Calculated properties

We ran r2SCAN+rVV10 on the reaction NH3(g) → NH2* + H* (dissociative adsorption) at two neighbouring rebonded atoms at a step's foot (bare Si and bare Si) on clean, stepped (001) surface of silicon (2×1, SB steps, rebonded edge) (4.73 nm² supercell) (remark: not checked against measurements; other bonds change too; the steps were kept buckled, though a level form with spins is lower in some methods) and found that its adsorption energy before reaction, E(adsorbed) − E(separated) is -1.67 eV and its ΔE_rxn from the separated reactants to the product is -2.56 eV.
We ran HSE06-D3(BJ)//r2SCAN+rVV10 on the reaction Si2H6(g) → SiH3* + SiH3* (dissociative adsorption; SiH3 goes to the C atom and SiH3 to the Si atom) at an atom of a step's edge and a top atom bonded to it (bare C and bare Si) on 4H-SiC(0001) with bilayer-height steps and H termination away from the reaction site (2.62 nm² supercell) (remark: not checked against measurements) and found that its adsorption energy before reaction, E(adsorbed) − E(separated) is -0.90 eV and its ΔE_rxn from the separated reactants to the product is -2.95 eV.
When the etch step (*O)3Si(OCH3) + H2O(g) → (*O)2Si(OCH3)(OH) + *OH (H2O breaking the Si-O back bond) on α-cristobalite SiO2(101) slab terminated by 4.9 single Si–OH groups per nm² of surface (cell area 1.63 nm²) is calculated with HSE06-D3(BJ)//r2SCAN+rVV10 with a ωB97M-V cluster correction (remark: not checked against measurements), the E_ads = E(surface + reactant) − E(surface) − E(reactant) is -0.67 eV and the reaction energy ΔEr (product relative to isolated reactants) is 0.66 eV.
When the etch step *AlF + HCl(g) → *AlF-Cl + H (on 1 O) (HCl splitting its H-Cl bond) on a-Al2O3 with 7.2 F atoms/nm² (at a site with one Al that starts bonded to F at 1.78, O at 1.80, O at 1.88, O at 1.88 and O at 1.88 Å, 1.11 nm² cell) is calculated with RPBE//r2SCAN+rVV10 (remark: not checked against measurements; one patch of a glass that a learned potential made; one site of one small amorphous model; the surface is metastable, as it has a lower form), the E_ads = E(surface + reactant) − E(surface) − E(reactant) is -0.28 eV.